Simulation summary

## α-cristobalite SiO2(101) terminated by 4.9 non-geminal single silanol groups per nm², reaction O-Mn(C5H5)* + HCOOH → O-Mn(O2CH)* + CpH (co-reactant's ligand exchange; following O-H* + MnCp2 → O-Mn(C5H5)* + CpH; the grafted Mn is bonded to one O and one OH of the surface), surface cell area 1.63 nm²
rev-vdW-DF2//r2SCAN+rVV10 results
remark: not checked against measurements; the reference surface isn't in its lowest form; the reference surface relaxed to a lower form; the surface rearranged as it relaxed
E_ads of the unreacted molecule (negative = bound): -0.90 eV
reaction energy from separated reactants to separated products: -0.45 eV
reaction energy from separated reactants to separated products, best site found: -0.56 eV
energy of reaction from isolated reactants to adsorbed products, before any product desorbs: -1.06 eV
desorption energy of the gas-phase product: 0.61 eV

## β-Si3N4(0001) terminated with 6.0 NH2 and 6.0 NH groups per nm², reaction B-N-H* + Ti(NMe2)4 → B-N-Ti(NMe2)3* + HNMe2 (next cycle's ligand exchange; following N-H* + BCl3 → N-BCl2* + HCl and then N-BCl2* + NH3 → N-BCl(NH2)* + HCl and then N-BCl(NH2)* + NH3 → N-B(NH2)2* + HCl; the grafted B is bonded to one NH of the surface), 1.50 nm² surface cell
r2SCAN+rVV10 results
remark: not checked against measurements
binding energy of the reactant to the surface (negative if bound): -0.77 eV
reaction energy from separated reactants to separated products: -0.51 eV
E(adsorbed products before desorption) − E(separated reactants): -0.97 eV
E_des of the gas-phase product: 0.47 eV

## clean germanium (001) surface with a 2×1 reconstruction, reaction InCl3(g) → InCl2* + Cl* (dissociative adsorption; the two halves go to neighbouring atoms of two dimers in one row) at whichever two nearby dimer atoms give the lowest path (bare Ge and bare Ge), surface cell area 2.56 nm²
rev-vdW-DF2//r2SCAN+rVV10 results
remark: not checked against measurements
E_ads of the unreacted molecule (negative = bound): -2.43 eV

## OH-terminated Si(111) (one OH per top-layer Si), etch step (*Si)3Si(OH) + HCl(g) → (*Si)3SiCl + H2O(g) (HCl replacing OH), 1.15 nm² supercell
RPBE//r2SCAN+rVV10 results
remark: not checked against measurements; a proton is already shared or passed in the adsorbed state
adsorption energy ΔE_ads of the unreacted species (more negative = more strongly bound): -0.02 eV